Simulation summary

Task: estimate the MS0 result for InBi (P2/m, #10) (ordered, space group P2/m, 42% unlike pairs) (remark: doubtful: it includes the strain energy of another functional's geometry).
Answer: energy relative to the P2/m order with 50% unlike pairs 13.10 meV/atom